{"compound": "Mn2Fe4Ni", "space_group": "R-3m", "system": "(10-11) surface, 10.5 Å film", "method": "DFT (PBEsol)", "remark": "doubtful", "work function [eV]": 4.60}
{"compound": "tetragonal NiRb2Cl5", "space_group": "I4mm", "system": "(100) surface, 17.6 Å thick film", "method": "HSE06 hybrid DFT", "surface energy [J/m2]": 0.11}
{"compound": "Ba6TiO8", "space_group": "Fm-3m", "method": "DFT (PBEsol)", "remark": "doubtful: two programs disagree under PBEsol", "hole mass (harmonic mean over directions) [m_e]": 0.985}
{"compound": "orthorhombic AuLaSrSTe2", "space_group": "Cmcm", "system": "(010) surface, 7.2 Å thick film", "method": "PBEsol+D3(BJ)", "ionization energy [eV]": 3.92}
{"compound": "tetragonal ZnRh5Mo4", "space_group": "P4/mmm", "system": "(110) surface, 3.9 Å thick film", "method": "DFT (PBEsol)", "computed band gap [eV]": 0.00}
{"compound": "tetragonal YSrSe2F", "space_group": "P4/nmm", "system": "(101) surface, 7.8 Å thick film", "method": "EV93", "electron affinity [eV]": 2.21}
{"compound": "triclinic TeSe3O", "space_group": "P1", "system": "bismuth at the selenium position (Bi_Se) (site 4 of 6), 1/18 substitution", "method": "MACE-MPA-0 (machine-learned potential)", "substitution energy [eV]": 0.76}
{"compound": "orthorhombic InAgS2", "space_group": "Pmn21", "system": "(100) surface, 8.2 Å thick film", "method": "HSE06 hybrid DFT", "computed band gap [eV]": 2.15, "observed": "bulk InAgS2 (tetragonal chalcopyrite-type): band gap 1.87 eV"}
{"compound": "orthorhombic CoFeLi2O4", "space_group": "Imm2", "method": "DFT (PBEsol)", "energy of formation [eV/atom]": -1.57}
{"compound": "orthorhombic RhSr2BaO5", "space_group": "Immm", "method": "r2SCAN-L", "density of states within about 0.2 eV of the Fermi level [states/eV per atom]": 0.518, "spin polarisation near the Fermi level [%]": -6.12, "largest spin moment on one atom [μB]": 0.151}
{"compound": "monoclinic Zr2N2O", "space_group": "C2/m", "system": "(010) surface, 4.3 Å thick film", "method": "r2SCAN+D3(BJ)-ATM", "ionization energy [eV]": 4.88}
{"compound": "Ba4PtAg2", "space_group": "C2/m", "system": "(110) surface, 13.5 Å film", "method": "HSE12s", "computed band gap [eV]": 0.00}
{"compound": "rhombohedral Pd", "space_group": "R-3m", "system": "(0001) surface, 4.5 Å thick film", "method": "MS1", "surface energy [J/m2]": 1.41, "observed": "Pd (fcc, Fm-3m): mean surface energy 2.1 J/m²"}
{"compound": "trigonal CrCdTlCl6", "space_group": "P312", "system": "(11-20) surface, 13.0 Å thick film", "method": "HSE06 hybrid DFT", "computed band gap [eV]": 3.06}
{"compound": "orthorhombic Ag2Mg5Ca", "space_group": "Immm", "system": "(100) surface, 5.4 Å thick film", "method": "r2SCAN meta-GGA", "surface energy [J/m2]": 0.77}
{"compound": "NbVRh2In", "space_group": "I4mm", "method": "rev-vdW-DF2", "computed band gap [eV]": 0.00}